Calculated properties

| crystal | symmetry | case | method | remark | result | observed |
|---|---|---|---|---|---|---|
| HfZr2TiO8 | C222 | +3% biaxial strain in the (001) plane, other dimensions held | DFT-HSE06 | - | calculated band gap 4.43 eV | - |
| orthorhombic CuBiH₄ | Cmmm, No. 65 | - | DFT-PBE | - | near-Fermi-level density of states (DOS, window half-width ≈ 0.2 eV) 0.191 states/eV per atom | - |
| trigonal Ge₂Au₂Te₅ | P3̄m1, No. 164 | P3̄m1 configuration, 0% heteroatomic pairs | DFT-PBEsol | - | ρ_calc 8.707 g cm⁻³; mean nearest-neighbour (NN) spacing 2.838 Å; unit-cell parameter a 4.101 Å; lattice constant c 30.82 Å | - |
| monoclinic Pb₂SnTiO₆ | P2₁/c, No. 14 | - | DFT-PBEsol | - | direction-averaged hole mass mh (harmonic mean) 0.743 m₀ | - |
| rhombohedral CuFeZr₂O₆ | R3, No. 146 | - | DFT-HSE06 | - | magnetic moment 0.50 Bohr magnetons per atom | - |
| hexagonal CaPt₅ | P6/mmm, No. 191 | - | DFT-PBE | - | near-Fermi-level density of states (DOS, window half-width ≈ 0.2 eV) 0.573 states/eV per atom | - |
| tetragonal titanium orthosilicate (TiSiO₄) | I4̄, No. 82 | - | MACE-MPA-0 (machine-learned potential) | - | average volume per atom 19.3 Å^3/atom | - |
| trigonal Au₃NiSn₄ | P3̄m1, No. 164 | - | revPBE | - | formation energy -0.08 eV per atom | - |
| Ge5Si9 | R3m | -1.5% uniaxial strain along [0001] | DFT-PBE | - | average transverse strain 0.242 % | - |
| monoclinic LaPb₂TaO₆ | C2/m, No. 12 | -2.4% (001) biaxial strain | DFT-PBE | doubtful | direction-averaged hole mass mh (harmonic mean) 0.897 m₀ | - |
| trigonal AlGa₂N₃ | P3m1, No. 156 | - | DFT-PBE | without LO-TO splitting | top zone-centre optical mode 729 cm⁻¹ | - |
| trigonal cesium hexafluorotitanate (Cs₂TiF₆) | P3̄m1, No. 164 | -0.75% (0001) biaxial strain | DFT-PBEsol | - | εs 8.3 | - |
| cubic lead telluride (PbTe) | Fm3̄m, No. 225 | at 4 GPa | WC | - | bulk modulus B 67 GPa | PbTe (Fm-3m) at ambient pressure: bulk modulus 39.8 GPa |
| tetragonal RuFeAl₂ | P4/mmm, No. 123 | at 4 GPa | DFT-PBE | - | ΔV/V0 -2.110 % | - |
| germanium selenide (GeSe) | - | 2D sheet, +1.5% uniaxial strain along the shortest lattice vector | DFT-PBEsol | - | energy relative to the unstrained structure 1.166 meV atom⁻¹; in-plane uniaxial stress (+ tensile, − compressive) 0.625 N/m | - |
| trigonal ZrTa₃Nb₄N₈ | P3m1, No. 156 | - | LAK | - | calculated band gap 0.00 eV | - |
| TaNb3 | Fm-3m | - | DFT-r2SCAN | - | calculated band gap 0.00 eV | - |
| rhombohedral Cs₂Zn₃ZrF₁₂ | R3̄m, No. 166 | - | PET-OMat-S (machine-learned potential) | - | average volume per atom 17.9 Å^3/atom | - |
| orthorhombic Zr₂MoRu₃Si₃ | Amm2, No. 38 | +1.5% (001) biaxial strain | AM05 | - | near-Fermi-level density of states (DOS, window half-width ≈ 0.2 eV) 0.627 states/eV per atom | - |
| tetragonal niobium dioxide (NbO₂) | P4₂/mnm, No. 136 | using the VO₂ cell parameters | DFT (LDA) | - | calculated band gap 0.00 eV | unstrained NbO2 (I41/a): band gap 0.88 eV |
| L11 CuPt | - | using the RhPt cell parameters | DFT-r2SCAN | - | calculated band gap 0.00 eV | - |
| orthorhombic GaB₂N₃ | Imm2, No. 44 | +1.6% (001) biaxial strain | DFT-PBEsol | - | unit-cell parameter a 2.767 Å; cell length b 8.364 Å; lattice constant c 3.920 Å; ρ_calc 4.881 g cm⁻³; mean nearest-neighbour (NN) spacing 1.632 Å; minimum first-shell coordination distance d_min of N 1.579 Å | - |
| monoclinic InGaO₃ | C2/m, No. 12 | +0.8% (001) biaxial strain | DFT-PBEsol | - | calculated minimum vertical band gap 1.533 eV | unstrained InGaO3 (β-Ga2O3 type, C2/m): band gap 3.3 eV (approximate) |
| Pb7S4Se3 | R-3m | R-3m order with 29% unlike pairs | DFT-PBE | - | average volume per atom 28.8 Å^3/atom | - |
| orthorhombic BaPb | Cmcm, No. 63 | - | DFT-PBEsol | - | near-Fermi-level density of states (DOS, window half-width ≈ 0.2 eV) 0.430 states/eV per atom | - |
| hexagonal Cd₂AsCl | P6̄m2, No. 187 | - | rev-vdW-DF2 | - | near-Fermi-level density of states (DOS, window half-width ≈ 0.2 eV) 0.291 states/eV per atom; mean carrier speed at the Fermi energy 3.905 10⁵ m/s | - |
| orthorhombic ordered Hf₀.₅Zr₀.₂₅Ti₀.₂₅O₂ | C222, No. 21 | - | LAK | - | CBM effective mass 1.01 m₀ | - |
| MoIn2B2 | Imm2 | - | DFT-PBEsol | - | formation energy 0.39 eV per atom | - |
| SiGe | Pmma | -3% biaxial strain in the (100) plane | PET-OMAD-S (machine-learned potential) | - | energy relative to the unstrained structure 19.44 meV atom⁻¹; mean biaxial stress (tension positive) -4.871 GPa | - |
| zinc-blende CdS | F-43m | -1.5% biaxial strain in the (111) plane | DFT (LDA) | - | CBM effective mass 0.09 m₀ | unstrained CdS (hexagonal, P63mc): electron mass 0.21 m_e |
| Pt | Fm-3m | - | DFT-r2SCAN | - | bulk modulus B 274 GPa | bulk modulus 277 GPa (isothermal) |
| monoclinic cadmium hafnate (CdHfO₃) | C2/m, No. 12 | - | HSEsol | - | calculated minimum vertical band gap 4.413 eV | - |